{"formula": "tetragonal YHf2Rh3", "sg": "P4/mmm", "xc": "PET-OMat-S (machine-learned potential)", "second-order elastic constant C44 [GPa]": 41.56, "VRH Poisson's ratio": 0.363, "longitudinal sound velocity vl (polycrystalline) [km s⁻¹]": 4.139, "polycrystalline transverse sound velocity [km s⁻¹]": 1.917, "Debye temperature from elastic wave velocities [K]": 243.1}